Crystal; Symmetry; System; Theory; Remark; E_surf [J m⁻²]
trigonal Sn₆Au₃Pd(112̄0) slab; #156; 9.0 Å film; r2SCAN; -; 0.56
tetragonal CoZrGe(001) slab; #129; 6.4 Å film; r2SCAN; doubtful: it includes the strain energy of another functional's geometry; 1.32
monoclinic SnZn₂Au₈(100) slab; #12; 21.2 Å film; PBEsol; -; 1.10
HgS; Pmn21; (100) surface, 3.8 Å film; CHGNet 0.3.0 (machine-learned potential); -; 0.03
tetragonal SnAuCu(100) slab; #139; 6.1 Å film; HSE06; doubtful: it includes the strain energy of another functional's geometry; 0.82
monoclinic AgCaGe₂(010) slab; #11; 8.5 Å film; PBEsol; -; 0.85
YTaN2O; Pmc21; (110) surface, 9.4 Å film; HSE06; -; 1.40
tetragonal Rh₄IrNb₅(101) slab; #123; 5.6 Å film; HSE06; doubtful: it includes the strain energy of another functional's geometry; 2.62
hexagonal BiPtBa(112̄0) slab; #194; 4.7 Å film; r2SCAN; -; 0.48
cubic SnInCu(110) slab; #216; 8.9 Å film; PBEsol; -; 0.68
orthorhombic AuPtNb(001) slab; #63; 6.9 Å film; SevenNet-l3i5 (machine-learned potential); -; 1.29
TaMoN; P4/nmm; (110) surface, 8.7 Å film; HSE12s; doubtful: it includes the strain energy of another functional's geometry; 2.72
orthorhombic NiTiHfSi₃(010) slab; #38; 7.4 Å film; MACE-MPA-0 (machine-learned potential); -; 1.77
rhombohedral Mo₄Ta₃(0001) slab; #166; 19.5 Å film; PBEsol; -; 3.76
monoclinic Ru₂GeSi(001) slab; #4; 14.3 Å film; PBEsol; -; 2.46
orthorhombic ZrAsS(100) slab; #71; 8.9 Å film; PBEsol; -; 1.30